Calculated properties

Formula; Case; Method; Remark; Result
gaseous PH2(NiPr2); name: (diisopropylamino)phosphine; G0W0@ωB97X-D3(BJ)//ωB97X-D3(BJ); -; "electron binding energy of occupied level 7, numbered downward from the highest with degenerate levels taken together 13.1 eV; electron binding energy of occupied level 8, numbered downward from the highest with degenerate levels taken together 13.7 eV; electron binding energy of occupied level 9, numbered downward from the highest with degenerate levels taken together 14.0 eV; electron binding energy of occupied level 10, numbered downward from the highest with degenerate levels taken together 14.3 eV; electron binding energy of occupied level 11, numbered downward from the highest with degenerate levels taken together 15.0 eV; electron binding energy of occupied level 12, numbered downward from the highest with degenerate levels taken together 15.9 eV"
near-interface V_O at Si(001)/SiO2, interface model 2; 1.4 Å into the Si from interface 1, total charge 0, reaction: Si-Si + H2S → Si-SH + H-Si; DFT (r2SCAN); "one path at one site in one model; may include a change elsewhere in the stack; not checked against measurements"; "ΔE_IS vs. neutral site + H2S(g) 0.85 eV; transition-state energy relative to the isolated neutral site and gas-phase H2S 1.95 eV; energy change from the isolated neutral site and gaseous H2S to the final state 0.3 eV"
hydroxyl-covered wurtzite-type ZnO(0001) bearing 5.6 bridge-bonded OH groups per square nanometer; "surface O atom (bonded to H and Zn; accepting 2 H bonds from O; 0.6 Å above the adsorbate-free surface's top heavy atom) beside intact adsorbed HCOOH, at a coverage of 0.92/nm²"; HSE06 ΔSCF on r2SCAN+rVV10 geometries; "the slab has an unscreened polarization field; the slab's own field lowers the top's lines by roughly 0.2 eV against the substrate's; at best metastable, as a reacted form is lower; a bond of the surface opens"; "O 1s core ionization energy (relative to the vacuum level of the surface with no adsorbate, calibrated using one experimental peak) 534.60 eV; oxygen 1s core-electron binding energy shift (ΔCEBE) from the same level in the substrate 1.49 eV"
bare Rh(111) substrate; ordered monolayer of the amine C12H27N (R-NH2 → RNH2*, R = dodecyl), 4.02 molecules/nm², 1 per cell; rev-vdW-DF2; "this kind of calculation missed its lab check; such changes were mostly too negative"; overlayer-induced change in work function ΔW -2.87 eV